Simulation summary

| crystal | symmetry | system | functional | result |
|---|---|---|---|---|
| TaVS5 | I4mm | at 4.5 GPa | PBEsol | lattice parameter along the a axis 6.252 angstrom; c 10.12 angstrom; density 3.292 g/cm3; average distance from each atom to its closest neighbor 2.159 angstrom; minimum first-shell coordination distance d_min of V 2.087 angstrom; maximum first-shell bond length around vanadium 2.187 angstrom |
| HgBa2CuO4 | P4/mmm | +1.5% biaxial strain in the (001) plane | PBEsol | mean density of states in a window of roughly ±0.2 eV centred on E_F 0.094 states/eV per atom; E(ε) − E(0) 3.863 meV atom⁻¹; mean in-plane stress (negative in compression) 2.445 GPa |
| hexagonal Ba3Rh2CrO9 (barium rhodium chromium oxide) | P63/mmc | - | r²SCAN | magnetization M 0.20 μ_B/atom |
| zinc blende SiGe | - | - | WC | bulk elastic modulus 82 GPa |